compound & symmetry & functional & remark & result \\
\hline
MgYAu4 & F-43m & PET-OMat-S (machine-learned potential) & - & Voigt–Reuss–Hill shear modulus 25.36 GPa; E_Hill 70.18 GPa; elastic modulus C11 123.6 GPa; elastic modulus C12 88.87 GPa; elastic modulus C44 32.67 GPa; Poisson's ratio (Hill) 0.384 \\
Zn5NiO6 & C2/m & DFT-PBEsol & - & Voigt–Reuss–Hill shear modulus 69.52 GPa; E_Hill 186.1 GPa; maximum local spin moment 1.530 μ_B; Poisson's ratio (Hill) 0.338; longitudinal sound speed in the polycrystalline material 6.387 km s⁻¹; v_t (polycrystal) 3.158 km s⁻¹ \\
YAgOTe & R-3m & DFT-PBEsol & - & Voigt–Reuss–Hill shear modulus 36.39 GPa; E_Hill 95.76 GPa; elastic modulus C11 116.0 GPa; elastic modulus C12 65.01 GPa; elastic modulus C13 69.80 GPa; elastic modulus C33 144.7 GPa \\
SrCdWMoO8 & I-4 & PET-OMat-S (machine-learned potential) & - & Voigt–Reuss–Hill shear modulus 20.07 GPa; E_Hill 55.15 GPa; elastic modulus C11 118.5 GPa; elastic modulus C12 53.37 GPa; elastic modulus C13 53.20 GPa; elastic modulus C33 101.9 GPa \\
Rb2K3AgO2Te & Pmm2 & DFT-PBEsol & - & Voigt–Reuss–Hill shear modulus 10.51 GPa; E_Hill 27.37 GPa; ω_max(Γ) of the simulation cell 537.4 cm⁻¹; mixing enthalpy with respect to P4/mmm Rb5AgO2Te and P4/mmm K5AgO2Te 2.983 meV atom⁻¹; Poisson's ratio (Hill) 0.302; longitudinal sound speed in the polycrystalline material 3.339 km s⁻¹ \\
Pb3SnS2Se2 & R-3m & DFT-PBEsol & - & Voigt–Reuss–Hill shear modulus 30.79 GPa; E_Hill 78.18 GPa; elastic modulus C11 95.65 GPa; elastic modulus C12 29.28 GPa; elastic modulus C13 44.77 GPa; elastic modulus C33 80.14 GPa \\
K2GaYO4 & P2/m & MACE-MPA-0 (machine-learned potential) & - & Voigt–Reuss–Hill shear modulus 35.81 GPa; E_Hill 93.98 GPa; Poisson's ratio (Hill) 0.312; longitudinal sound speed in the polycrystalline material 5.553 km s⁻¹; v_t (polycrystal) 2.902 km s⁻¹; θ_D from the mean sound velocity 394.7 K \\
Ba3GaO5 & I4/mcm & MACE-MPA-0 (machine-learned potential) & - & Voigt–Reuss–Hill shear modulus 20.46 GPa; E_Hill 55.30 GPa; elastic modulus C11 85.91 GPa; elastic modulus C12 50.70 GPa; elastic modulus C13 46.93 GPa; elastic modulus C33 96.42 GPa \\
Zr3WIn2C2 & P3m1 & PET-MAD-S 1.6 (machine-learned potential) & - & Voigt–Reuss–Hill shear modulus 78.70 GPa; E_Hill 193.4 GPa; elastic modulus C11 219.7 GPa; elastic modulus C12 58.80 GPa; elastic modulus C13 73.43 GPa; elastic modulus C33 220.5 GPa \\
CuInSiS4 & I-4 & MACE-MPA-0 (machine-learned potential) & - & Voigt–Reuss–Hill shear modulus 20.36 GPa; E_Hill 52.54 GPa; elastic modulus C11 63.65 GPa; elastic modulus C12 23.65 GPa; elastic modulus C13 36.59 GPa; elastic modulus C33 55.50 GPa \\
LaInAlSn & Pmmm & DFT-PBEsol & - & Voigt–Reuss–Hill shear modulus 33.03 GPa; E_Hill 84.47 GPa; free-carrier plasma energy averaged over all directions 6.474 eV; orientation-averaged ρλ product 10.68 10⁻¹⁶ Ω m²; Poisson's ratio (Hill) 0.279; longitudinal sound speed in the polycrystalline material 4.003 km s⁻¹ \\
HfV2Pd2 & Cmcm & MACE-MPA-0 (machine-learned potential) & - & Voigt–Reuss–Hill shear modulus 38.44 GPa; E_Hill 105.3 GPa; ω_max(Γ) of the simulation cell 188.0 cm⁻¹; mixing enthalpy with respect to I4/mmm V3Pd2 and I4/mmm Hf3Pd2 17.59 meV atom⁻¹; Poisson's ratio (Hill) 0.370; longitudinal sound speed in the polycrystalline material 4.225 km s⁻¹ \\
In2SnF4 & I4/mmm & DFT (LDA) & - & Voigt–Reuss–Hill shear modulus 18.16 GPa; E_Hill 47.52 GPa; elastic modulus C11 62.48 GPa; elastic modulus C12 43.12 GPa; elastic modulus C13 28.61 GPa \\
TaRu3RhAl3 & Amm2 & MACE-MPA-0 (machine-learned potential) & - & Voigt–Reuss–Hill shear modulus 123.2 GPa; E_Hill 315.8 GPa; Poisson's ratio (Hill) 0.282; longitudinal sound speed in the polycrystalline material 6.454 km s⁻¹; v_t (polycrystal) 3.556 km s⁻¹; θ_D from the mean sound velocity 486.8 K \\
B6As5N & P31m & PET-OMAD-S (machine-learned potential) & - & Voigt–Reuss–Hill shear modulus 136.3 GPa; E_Hill 318.5 GPa; ω_max(Γ) of the simulation cell 821.3 cm⁻¹; mixing enthalpy with respect to P63mc BN and P63mc BAs 187.2 meV atom⁻¹; Poisson's ratio (Hill) 0.168; longitudinal sound speed in the polycrystalline material 8.105 km s⁻¹ \\
K2HgTe2 & I4/mmm & MACE-MPA-0 (machine-learned potential) & doubtful: it relaxed to a cell whose proportions differ from the given one's by over 8% & Voigt–Reuss–Hill shear modulus 4.41 GPa; E_Hill 11.36 GPa; elastic modulus C11 23.85 GPa; elastic modulus C12 14.97 GPa; elastic modulus C13 2.12 GPa; elastic modulus C33 9.23 GPa \\